DFT results

Li4Ge2S5O in No. 8 by SevenNet-l3i5+D3(BJ) (machine-learned potential) (remark: doubtful: it includes the strain energy of another functional's geometry) => energy relative to the composition-weighted average of Li2GeO3 and Li2GeS3 in their Imm2 forms 68.23 meV/atom